Calculated properties

* InB2N3 (Cm), sheared by +4.5% between the [100] and [010] axes: DFT-PBE elastic strain energy 9.660 meV per atom, shear stress 6.210 GPa